Simulation summary

compound	case	functional	remark	result
OH-terminated amorphous HfO$_2$ (6.7 OH nm⁻²)	reaction O-[C6H12BO2]* + Hf(NMe2)4 → O-Hf(NMe2)3* + [C6H12BO2]NMe2 (Hf(NMe2)4 = tetrakis(dimethylamido)hafnium) at a full inhibitor layer of pinacolborane (bound by HBpin + H* → BC6H12O2* + H2; 3.3 per nm²), 1.19 nm² cell	optB88-vdW//r²SCAN+rVV10	not checked against measurements; from a constrained structure, not a true saddle; one patch of a glass that a learned potential made	apparent barrier (transition state vs. separated reactants) 5.82 eV; activation barrier relative to the adsorbed state 6.76 eV
bare Ru(0001) surface	reaction Ru(tmm)(CO)3 → Ru(tmm)(CO)2* + CO* (Ru(tmm)(CO)3 = tricarbonyl(trimethylenemethane)ruthenium) at a full inhibitor layer of diethyl sulfide (bound by Et2S → C2H5S* + C2H5*; 2.5 per nm²), 1.57 nm² cell, gas at 10 Pa	transition-state theory on optB88-vdW//r²SCAN+rVV10	not checked against measurements; from a constrained structure, not a true saddle; the inhibitors move aside, over an unknown barrier; the top may be a constrained point on the way into the layer; with estimated vibrations	Arrhenius activation energy of the reaction from the adsorbed state at 250 °C 1.11 eV; log10 of the rate constant from the adsorbed state in s⁻¹ at 250 °C 2.1; lg(k$_{rev}$/s⁻¹), T = 250 °C -5.2; log10 of the reaction probability per surface collision at 250 °C -8.5
bare W(110)	reaction C4H10N* + H2 → BuNH2 + H* at a full inhibitor layer of butylamine (bound by BuNH2 → C4H10N* + ½ H2; 6.1 per nm²), 1.48 nm² cell, gas at 10 Pa	transition-state theory on optB88-vdW//r²SCAN+rVV10	r2SCAN+rVV10 missed its lab check on layers' densities and losses; a higher saddle may lie on the way; the loss may only thin the layer	lg(r$_{net}$ / s⁻¹) per site, competing pathways excluded, T = 150 °C -8.9; lg(r$_{net}$ / s⁻¹) per site, competing pathways excluded, T = 250 °C -4.6; lg(r$_{net}$ / s⁻¹) per site, competing pathways excluded, T = 350 °C -2.4; lg(r$_{net}$ / s⁻¹) per site, competing pathways excluded, T = 450 °C -1.6
clean TiN(100) surface	reaction MoO2Cl2 → MoO2Cl* + Cl* at a full inhibitor layer of octylphosphonic acid (bound by OctPO3H2 → PC8H18O3* + ½ H2; 5.0 per nm²), 1.78 nm² cell, gas at 10 Pa	transition-state theory on optB88-vdW//r²SCAN+rVV10	not checked against measurements; a higher saddle may lie on the way; no saddle was found; the product can fall back, so it assumes a further step that takes 1 s; the products lie above the transition state; with estimated vibrations	lg(r$_{net}$ / s⁻¹) per site, competing pathways excluded, T = 250 °C -16.4; lg(r$_{net}$ / s⁻¹) per site, competing pathways excluded, T = 400 °C -15.9; lg(r$_{net}$ / s⁻¹) per site, competing pathways excluded, T = 550 °C -15.6
bare Cu(100) surface	HfCl4 adsorbed on a full inhibitor layer of butanethiol (bound by BuSH → C4H9S* + ½ H2; 5.9 per nm²), less one molecule per cell,, 1.01 nm² cell	rev-vdW-DF2//r²SCAN+rVV10	not checked against measurements; the adsorbed precursor has a lower state, perhaps behind a barrier; the reference layer relaxed to a lower form	molecular E$_{ads}$, negative for exothermic adsorption -0.39 eV
OH-terminated amorphous SiO$_2$ (4.1 OH nm⁻²)	reaction O-H* + Ru(tmm)(CO)3 → O-Ru(CO)3(tmm·H)* (Ru(tmm)(CO)3 = tricarbonyl(trimethylenemethane)ruthenium) at a full inhibitor layer of (dimethylamino)dimethyl(octyl)silane (bound by SiMe2(nOct)(NMe2) + H* → SiC10H23* + C2H7N; 2.8 per nm²), 1.45 nm² cell	HSE06-D3(BJ)//r²SCAN+rVV10	not checked against measurements; from a constrained structure, not a true saddle; one patch of a glass that a learned potential made; the slab has a lower form	apparent barrier (transition state vs. separated reactants) 3.75 eV; activation barrier relative to the adsorbed state 4.49 eV; shift of the transition-state energy by the inhibitor, inhibited less uninhibited surface, each at its best site 3.63 eV